## Zr2N (zirconium nitride) [I41/amd]
HSE06 results
remark: doubtful: it includes the strain energy of another functional's geometry
formation energy: -1.3 eV per atom

## Nb5Fe [P4/mmm]
SevenNet-l3i5 (machine-learned potential) results
formation energy: 0.0 eV per atom

## Sr3Lu4O9 (strontium lutetium oxide) [R3]
HSE06 results
formation energy: -3.3 eV per atom

## TaMoSi2P2 [P4mm]
PBEsol results
formation energy: -0.6 eV per atom

## double perovskite Ba2InSbO6
OFR2 results
formation energy: -2.3 eV per atom

## AgAuCaGeTe4 [I-4]
GAM results
formation energy: -0.3 eV per atom

## PbTiO3 [Imma]
PBEsol results
remark: doubtful
formation energy: -2.3 eV per atom
observed: PbTiO3 (distorted CaTiO3 type, P4mm): formation enthalpy = -286.5 kcal/mol (298 K)

## ordered PbSe1.25S0.75 [Cm]
PBEsol results
formation energy: 0.0 eV per atom

## In8P4As3Sb [P3m1]
r²SCAN+rVV10 results
formation energy: -0.3 eV per atom

## Ta3W2N5 (tantalum tungsten nitride) [P-6m2]
r²SCAN results
formation energy: -0.8 eV per atom

## Ir-Au compound IrAu3 [I4/mmm]
HSE06 results
remark: doubtful: it includes the strain energy of another functional's geometry
formation energy: 0.4 eV per atom

## ZrHf2SSe5 [P3m1]
r²SCAN+rVV10 results
formation energy: -1.6 eV per atom

## Ti4Si3Pd [P4/mmm]
r²SCAN results
formation energy: -0.6 eV per atom

## Mg3Y3IrSi2 (magnesium yttrium iridium silicide) [P-62m]
GAM results
formation energy: -0.3 eV per atom

## W-Mo-Ir-Cu compound WMoIrCu [Pmmm]
LDA results
formation energy: 0.1 eV per atom

## Pd-Cd-Zn compound Pd2CdZn6 [P-62m]
vdW-DF3-opt2 results
formation energy: -0.2 eV per atom

## PtNi2Al3 [P4/mmm]
BEEF-vdW results
formation energy: -0.7 eV per atom

## Sb2S2Te [R-3m]
r²SCAN+D4 results
formation energy: -0.2 eV per atom

## La4Ga2Al4SnGe [Imm2]
rMS-RPBEl results
remark: doubtful: it includes the strain energy of another functional's geometry
formation energy: -0.7 eV per atom

## ordered Sn0.125Ge0.625Si0.25 [R3m]
r²SCAN results
formation energy: 0.1 eV per atom

## CsTlI2 [R3m]
r²SCAN+SOC results
formation energy: -1.3 eV per atom

## AuGaO2 [R-3m]
LDA results
remark: doubtful: it includes the strain energy of another functional's geometry
formation energy: -1.4 eV per atom

## LaRuP [P63/mmc]
HSE06 results
remark: doubtful: it includes the strain energy of another functional's geometry
formation energy: -1.1 eV per atom

## PdAuCuSn2 [P3m1]
PBEsol results
formation energy: -0.2 eV per atom

## LaCu2P2 (lanthanum copper phosphide) [I4/mmm]
PBEsol results
formation energy: -0.8 eV per atom

## Ti4Bi2Sb5As [Amm2]
PET-MAD-S 1.6 (machine-learned potential) results
formation energy: -0.4 eV per atom

## Sr-Pd-Sn compound SrPd2Sn2 [I4/mmm]
WC results
remark: doubtful: it includes the strain energy of another functional's geometry
formation energy: -0.7 eV per atom

## KAuP2 (potassium gold phosphide) [Cm]
PBEsol results
formation energy: -0.3 eV per atom

## As3O4I [P4/mmm]
r²SCAN results
formation energy: -0.7 eV per atom

## Ba2P (barium phosphide) [I41/amd]
r²SCAN+SOC results
formation energy: -1.0 eV per atom

## MnAu2 [Immm]
AM05 results
remark: doubtful: it includes the strain energy of another functional's geometry
formation energy: 0.0 eV per atom

## In2B3As2Sb3 [Imm2]
PBEsol results
formation energy: 0.3 eV per atom